With BEEF-vdW, we obtain for NbZnI4 (C2/m) (remark: doubtful: it includes the strain energy of another functional's geometry) a formation energy of -0.47 eV per atom.
With PBEsol+DMFT, we obtain for SrRuO3 (P63mc) (at 5 GPa) a largest lasting moment of a d shell in the paramagnet of 0.693 μB, a largest instantaneous moment of a d shell of 1.637 μB and a mass enhancement of the quasiparticles of 1.814.